First-principles data

Within PBE, the (111) surface of NiSi2 [Fm-3m] (15.6 Å film) (remark: doubtful: it includes the strain energy of another functional's geometry) is found to have a surface energy of 1.00 J/m².